First-principles data

| compound | symmetry | system | experiment | method | formation energy [eV/atom] |
|---|---|---|---|---|---|
| AlNbO<sub>4</sub> | Cmmm, no. 65 | - | - | HSE06 | -2.86 |
| wurtsalt ZnZrN2 | P3m1 | - | - | r2SCAN | -1.12 |
| BeZnSn<sub>2</sub>Sb<sub>4</sub> | I-4, no. 82 | - | - | r2SCAN | -0.07 |
| CsNa<sub>2</sub>AsO<sub>4</sub> | P2<sub>1</sub>/m, no. 11 | - | - | r2SCAN+rVV10 | -1.84 |
| LaCo2Ga9 | P6/mmm | - | - | PBEsol | -0.37 |
| MgTi<sub>2</sub>O<sub>4</sub> | R3m, no. 160 | - | - | r2SCAN | -3.10 |
| DyTiO<sub>3</sub>Cl | C2/m, no. 12 | - | - | HSE06 | -3.27 |
| Sc<sub>2</sub>TeI<sub>2</sub> | R-3m, no. 166 | - | - | r2SCAN+rVV10 | -1.32 |
| HfZr<sub>9</sub>In<sub>2</sub> | Pmmm, no. 47 | - | - | r2SCAN | -0.15 |
| CuCdGaS3 | C2221 | - | - | r2SCAN+rVV10 | -0.71 |
| ZnSnF<sub>6</sub> | R-3, no. 148 | - | - | r2SCAN | -2.69 |
| W6Fe7 | R-3m | - | - | r2SCAN | 0.13 |
| La<sub>5</sub>Se<sub>4</sub>I | R-3m, no. 166 | - | - | r2SCAN | -2.03 |
| YMn4Al8 | I4/mmm | - | - | r2SCAN | -0.37 |
| MoOF<sub>3</sub> | P2<sub>1</sub>/c, no. 14 | - | - | r2SCAN | -2.55 |
| MgCdSe<sub>2</sub> | I-42d, no. 122 | - | - | r2SCAN+rVV10 | -1.09 |
| TaNiSi | Pnma, no. 62 | - | - | r2SCAN | -0.71 |
| CaHfIr | P4/nmm, no. 129 | - | - | r2SCAN | -0.68 |
| AgCd7 | Fm-3m | - | - | r2SCAN | 0.01 |
| Ca2Sn3O8 | C2/m | no spin | - | r2SCAN+rVV10 | -2.40 |
| Rb<sub>2</sub>TeO<sub>3</sub> | P-3, no. 147 | - | - | r2SCAN | -1.61 |
| Lu<sub>3</sub>Sb<sub>2</sub>Se | P-3m1, no. 164 | - | - | r2SCAN | -1.41 |
| HfPdCuIn | F-43m, no. 216 | - | - | r2SCAN+rVV10 | -0.49 |
| CuAl2-type Mn<sub>2</sub>B | - | - | formation enthalpy -91.6 kJ/mol (tetragonal, 298 K) | r2SCAN | -0.27 |
| YNiB<sub>4</sub> | I4/mmm, no. 139 | - | - | r2SCAN | -0.64 |
| Pr3Ni4Si4 | Immm | - | - | r2SCAN | -0.76 |
| Ni<sub>6</sub>ZnSb | Fm-3m, no. 225 | - | - | r2SCAN | -0.10 |
| AcSi<sub>3</sub> | P6<sub>3</sub>/mmc, no. 194 | - | - | r2SCAN | -0.33 |
| Lu<sub>3</sub>Th | P6<sub>3</sub>/mmc, no. 194 | - | - | r2SCAN | 0.05 |
| AgCuGa2O4 | P-6m2 | - | - | r2SCAN | -1.46 |
| chalcopyrite LiAlTe<sub>2</sub> | - | - | - | r2SCAN | -0.86 |
| GaAl3N4 | Pmn21 | - | - | r2SCAN | -1.39 |